At the HSE12s level, Sc2CrAuC [P4/mmm] (at 4 GPa) (remark: doubtful: differences from other cells or methods may come from unequal k-meshes, smearings or other settings) shows a maximum local spin moment of 2.804 μ_B.

At the LDA (VWN) level, PtAu5 [C2/m] shows a DOS within ~0.2 eV of EF of 0.340 states/eV per atom.